According to r2SCAN, Mn2Rh3V (Pmmm, no. 47) has an occupation n_3d per V atom of 3.7, a centre of gravity of the occupied V 3d states with respect to the Fermi energy of -2.32 eV, an occupation n_3d per Mn atom of 5.5, a centre of gravity of the occupied Mn 3d states with respect to the Fermi energy of -3.04 eV, an occupation n_4d per Rh atom of 8.4 and a centre of gravity of the occupied Rh 4d states with respect to the Fermi energy of -2.90 eV.
At the r2SCAN level, Y10PdCd3 (P63/mmc) shows an atomic volume of 28.8 Å^3/atom.
At the r2SCAN shifted to the HSE06 gap level, CsH4Rh (C2/c, no. 15) shows a refractive index at 589 nm normal to the bc plane of 1.87, a refractive index along the b axis at 589 nm of 1.88 and a refractive index n in the crystallographic c direction at λ = 589 nm of 2.97.
At the r2SCAN+rVV10 level, RbZn2NpBr8 (R-3) shows a magnitude of ms(Np) with SOC of 3.63 Bohr magnetons and a net spin magnetisation including spin-orbit coupling of 3.88 μB per formula unit.
At the r2SCAN+rVV10 level, BaS2Te (Imm2, no. 44) shows an atomic volume of 30.4 Å^3/atom.
According to r2SCAN, As2Ni7Sb2Ti (I4/mmm, no. 139) has a magnitude of CQ(Sb) of 46.9 MHz, a position of the highest-frequency peak in the antimony NQR spectrum of 14.1 MHz, an electric field gradient Vzz at As of -7.72 ×10²¹ V/m², an EFG asymmetry parameter η at the As site of 0.00, a magnitude of CQ(As) of 58.1 MHz and a position of the highest-frequency peak in the arsenic NQR spectrum of 29.0 MHz.
At the r2SCAN level, Ni3Rh13 (Amm2, no. 38) shows a max. atomic-sphere spin moment ms of 0.96 Bohr magnetons.
At the r2SCAN level, ZrAsS (Immm) shows an interband contribution to ε2 at 0.5 eV of 14, an interband contribution to ε2 at 0.75 eV of 11, an interband contribution to ε2 at 1 eV of 9.0, an interband contribution to ε2 at 1.25 eV of 7.8, an interband contribution to ε2 at 1.5 eV of 8.3 and an interband contribution to ε2 at 2 eV of 21.
At the r2SCAN shifted to the HSE06 gap level, Bi2F8Pb (C2/m, no. 12) shows a refractive index n (λ → ∞) of 1.83, a high-frequency relative permittivity of 3.35, a refractive index at 589 nm of 1.86, a long-wavelength Δn of 0.030, a birefringence (λ = 589 nm) of 0.029 and a V-number of 39.
At the r2SCAN level, Ge2La3Sc (Immm, no. 71) shows a magnetization of 0.15 T and a spin polarisation at the Fermi level of 18 %.
According to r2SCAN shifted to the HSE06 gap + SOC, LiPbGaF6 (P312) has a refractive index n (λ → ∞) of 1.59, a high-frequency relative permittivity of 2.52, a refractive index at 589 nm of 1.61, a long-wavelength Δn of 0.016, a birefringence (λ = 589 nm) of 0.016 and a V-number of 44.
At the r2SCAN level, AsMgNi2 (Cmcm, no. 63) shows a worst-axis ρ0λ of 18.2 ×10⁻¹⁶ Ω m².
At the r2SCAN level, the 193Ir Mössbauer spectrum of Cu3IrNi4 (P2/c, no. 13) shows an isomer shift at Ir nuclei with respect to a metallic Ir absorber of 0.79 mm/s.
At the r2SCAN+rVV10 level, Cs2CuNbS4 (Fddd, no. 70) shows a conduction-band effective mass of 2.50 mₑ.
According to r2SCAN+rVV10, AgBr6RbRu (C2, no. 5) has an electron effective mass m* parallel to the reciprocal axis a* of 10 mₑ, an effective mass of electrons along the crystallographic c axis of 39 mₑ and an electron effective mass along [010] of 47 mₑ.
According to r2SCAN, AuNi2Ti2 (P4/mbm, no. 127) has a Fermi-level DOS including spin-orbit effects of 0.49 per eV per atom.